We ran r2SCAN on an isolated Cl solute atom in ditungsten trinitride in Cm and found that its heat of solution of Cl on N's site is 1.66 eV, its heat of solution of Cl on N's site at saturation is 3.02 eV and its change of volume by one atom of Cl on N's site is 6.2 Å³. When a dilute Cl solute in TiNbN2 in P4/mmm is calculated with r2SCAN, the heat of solution of Cl on N's site is 1.12 eV, the heat of solution of Cl on N's site at saturation is 3.12 eV and the change of volume by one atom of Cl on N's site is 11.8 Å³. We ran r2SCAN on a dilute Cl solute in Ti2SiN in P63/mmc and found that its heat of solution of Cl on N's site is 2.16 eV, its heat of solution of Cl on N's site at saturation is 4.34 eV and its change of volume by one atom of Cl on N's site is 11.2 Å³. When an isolated Cl solute atom in MoTiN2 in Pmmn is calculated with r2SCAN, the heat of solution of Cl on N's site is 4.17 eV, the heat of solution of Cl on N's site at saturation is 5.93 eV and the change of volume by one atom of Cl on N's site is 10.6 Å³.